Calculated properties

compound  system  theory  remark  areal density of contacts from the film's Ti to the electrode's O [per nm²]  shortest length of contacts from the film's Ti to the electrode's O [Å]  mean length of contacts from the film's Ti to the electrode's O [Å]  areal density of contacts from the film's O to the electrode's Sr [per nm²]  shortest length of contacts from the film's O to the electrode's Sr [Å]  mean length of contacts from the film's O to the electrode's Sr [Å]
tetragonal PbTiO3(001) film (space group P4mm) between two short-circuited SrO-terminated SrRuO3(001) electrodes  17 cation planes thick, ending in TiO2, cubic perovskite SrRuO3 strained to fit the film, abrupt single-domain model, at the interface that the polarization points toward  r2SCAN+rVV10  not checked against measurements  6.6  1.83  1.83  26.6  2.90  2.90